| compound | space group | case | method | remark | result |
|---|---|---|---|---|---|
| purple gold | Fm3̄m | free-standing [110] NW (diameter 0.47 nm), 4 atoms/cell, cell formula Al₃Au, 300 K, I ∥ wire axis | r²SCAN | not checked against measurements; partly reconstructed from the ideal cut | ballistic conductance 2.99 G₀; ballistic conductance per cross-sectional area 1.36 ×10¹⁵ S/m²; ratio to the bulk's ballistic conductance per area 1.91; ratio to the bulk's conductivity (at the same constant relaxation time) 1.79 |
| PdSi | Pnma | free-standing 0.43 nm diameter [001] nanowire, 6 atoms per repeat, as Pd3Si3, 300 K, current along the wire | RPBE on rescaled r²SCAN geometries | not checked against measurements; partly reconstructed from the ideal cut | ballistic conductance (Fermi level shifted by -0.2 eV) 0.0390 G₀; ballistic conductance (Fermi level shifted by -0.1 eV) 0.0008 G₀; ballistic conductance (Fermi level shifted by +0.1 eV) 0.0012 G₀; ballistic conductance (Fermi level shifted by +0.2 eV) 0.0567 G₀ |
| tantalum disilicide | P6₂22 | free-standing [0001] NW (diameter 0.87 nm), 27 atoms/cell, cell formula Ta₉Si₁₈, 300 K, I ∥ wire axis | RPBE on rescaled r²SCAN geometries | not checked against measurements; partly reconstructed from the ideal cut | ballistic conductance (Fermi level shifted by -0.2 eV) 1.72 G₀; ballistic conductance (Fermi level shifted by -0.1 eV) 1.99 G₀; ballistic conductance (Fermi level shifted by +0.1 eV) 1.38 G₀; ballistic conductance (Fermi level shifted by +0.2 eV) 1.54 G₀ |
| Pd2Al3 | P-3m1 | free-standing 0.44 nm diameter [10-10] nanowire, 7 atoms per repeat, as Al4Pd3, 300 K, current along the wire | r²SCAN | not checked against measurements; partly reconstructed from the ideal cut; magnetic here, unlike the bulk, perhaps spuriously; another spin state competes | ballistic conductance (Fermi level shifted by -0.2 eV) 1.01 G₀; ballistic conductance (Fermi level shifted by -0.1 eV) 1.20 G₀; ballistic conductance (Fermi level shifted by +0.1 eV) 1.69 G₀; ballistic conductance (Fermi level shifted by +0.2 eV) 1.49 G₀ |
| titanium | P6₃/mmc | free-standing [21̄1̄0] NW (diameter 0.61 nm), 5 atoms/cell, 300 K, I ∥ wire axis | r²SCAN | not checked against measurements; partly reconstructed from the ideal cut; magnetic here, unlike the bulk, perhaps spuriously; a lower magnetic state may have been missed | ballistic conductance 2.89 G₀; ballistic conductance per cross-sectional area 0.759 ×10¹⁵ S/m²; ratio to the bulk's ballistic conductance per area 1.24; ratio to the bulk's conductivity (at the same constant relaxation time) 1.36; share of the ballistic conductance in the majority spin channel 36 % |
| Al₃Ni₂ | P3̄m1 | free-standing [0001] NW (diameter 1.06 nm), 32 atoms/cell, cell formula Al₁₉Ni₁₃, 300 K, I ∥ wire axis | PBEsol on rescaled r²SCAN geometries | not checked against measurements | ballistic conductance (Fermi level shifted by -0.2 eV) 7.96 G₀; ballistic conductance (Fermi level shifted by -0.1 eV) 7.20 G₀; ballistic conductance (Fermi level shifted by +0.1 eV) 7.79 G₀; ballistic conductance (Fermi level shifted by +0.2 eV) 5.89 G₀ |
| AlOs | Pm3̄m | free-standing [111] NW (diameter 0.45 nm), 6 atoms/cell, cell formula Al₃Os₃, 300 K, I ∥ wire axis | PBEsol + non-self-consistent spin-orbit coupling on rescaled r²SCAN geometries | not checked against measurements | ballistic conductance 4.00 G₀; ballistic conductance per cross-sectional area 1.99 ×10¹⁵ S/m²; ratio to the bulk's ballistic conductance per area 1.59; ratio to the bulk's conductivity (at the same constant relaxation time) 1.38 |
| rhenium | P6₃/mmc | free-standing [101̄0] NW (diameter 0.56 nm), 8 atoms/cell, 300 K, I ∥ wire axis | r²SCAN | not checked against measurements | ballistic conductance (Fermi level shifted by -0.2 eV) 3.40 G₀; ballistic conductance (Fermi level shifted by -0.1 eV) 2.64 G₀; ballistic conductance (Fermi level shifted by +0.1 eV) 5.35 G₀; ballistic conductance (Fermi level shifted by +0.2 eV) 4.27 G₀ |